compound	system	functional	remark	result
F-substituted a-HfO2, 6.7 of the initial 6.7 OH per nm² exchanged for F	removal of one surface atom as HfF4(g), 1.20 nm² slab cell	RPBE//r2SCAN+rVV10	not checked against measurements; a rebuilt layer, which a real surface needn't reach; an upper bound; one patch of a glass that a learned potential made	E_removal (easiest site found, any ligands from the surface) 3.96 eV
aqueous acid attack by H3O⁺ on cluster-modeled GaAs (Ga(OH)2(H2O)-AsH2) with hydrolytic Ga-As bond rupture	1 further explicit water, etchant at 1 mol/L, hydrolysis	ωB97M-V/SMD//B3LYP-D4	this method missed its lab check; includes the metal's uptake of water; the metal may hold too few waters; with so few waters the separated reactants lie too high, so the etchant seems too reactive	E_el(reactant complex) − E_el(separated reactants) -92.8 kJ mol⁻¹; electronic energy of the first transition state relative to the separated reactants (H transfer) -2.1 kJ/mol; electronic energy of the intermediate relative to the separated reactants (with the bond whole and no new group other than water on the metal) -58.4 kJ/mol; electronic energy of the post-reactive complex measured from the reactants at infinite separation -52.0 kJ mol⁻¹
Si(100)(2×1) with two Cl atoms per dimer (one on each Si)	etch step (*Si)2(*SiCl)Si• + FNO(g) → (*Si)2(*SiCl)SiF + NO(g) (the dangling bond taking F from FNO), A_cell = 1.18 nm²	r2SCAN+rVV10	this method missed its lab check on barriers; no saddle was found; semilocal DFT tends to lower or remove radicals' barriers	activation barrier with respect to the path's initial configuration 0.00 eV; max(E_later − E_earlier) over all pairs of states on the reaction pathway, desorption included 0.11 eV
OH-terminated α-cristobalite SiO2(101) bearing 4.9 single Si–OH groups per square nanometer	surface O atom (bonded to H and Si, and to Al of the adsorbate; 0.1 Å below the adsorbate-free surface's top heavy atom) beside the adsorbed product of the step O-H* + AlMe2(OiPr) → O-AlMe(OiPr)* + CH4, surface coverage 0.61 nm⁻²	r2SCAN ΔSCF on r2SCAN+rVV10 geometries	its lab check passed, but had no case like this; the product may have lower forms	BE(O 1s) relative to E_vac of the surface prior to adsorption (single-line experimental calibration) 539.99 eV; binding energy offset of the oxygen 1s photoemission peak from the substrate's own peak 2.02 eV; initial-state component of the O 1s binding energy shift with respect to the substrate line 1.72 eV; final-state contribution to the O 1s core-level shift relative to the substrate peak 0.30 eV
amorphous InGaZnO4 (cooled at 3 K/ps)	Ga atom (bonded to 4 O; 3.85 Å from the defect) at an O vacancy (charge +2; the missing O was bonded to 1 In, 1 Ga and 2 Zn; nearest metals Zn at 2.1 Å, Zn at 2.3 Å, In at 2.5 Å, Zn at 3.0 Å and Ga at 3.1 Å)	DFT (r2SCAN)	such values missed their lab check; a learned potential made the glass; includes a lasting rearrangement of the glass	⁷¹Ga quadrupolar coupling constant C_Q 7.4 MHz; asymmetry parameter of the nuclear quadrupole interaction 0.17
the gas-phase reaction WF6 + SiH4 → WHF5 + SiH3F	-	PBE0-D3(BJ)	not checked against measurements	heat of reaction at 298 K (ΔH, negative if exothermic) 45.6 kJ mol⁻¹; reaction entropy ΔS_r (298 K, 1 bar) 38 J/(mol K)
reaction Si(CH3)(OC(CH3)(CHC(CH3)(O)))* → acac* + SiCH3* on Cu(111)	acac: acetylacetonate	RPBE//rev-vdW-DF2	-	E_TS − E_IS, with the adsorbed reactant as initial state 0.81 eV
the gas-phase ion-pair formation e⁻ + MoCp2Br2 → MoCpBr2⁺ + Cp⁻ + e⁻	-	ωB97M-V//ωB97X-D3(BJ)	not checked against measurements	thermochemical threshold at 0 K 8.23 eV